Computed values

1. Sr₂AlWO₆ [I4/mmm, #139]: r2SCAN+U shifted to the HSE06 gap refractive index at 589 nm (E ⊥ c) 2.20, refractive index n in the crystallographic c direction at λ = 589 nm 2.23
2. monazite-type lanthanum arsenate: r2SCAN shifted to the HSE06 gap b-axis refractive index at 589 nm 1.85, principal refractive index at 589 nm (axis nearly normal to the ab plane) 1.86, refractive index at 589 nm in a direction 5° from the a axis 1.90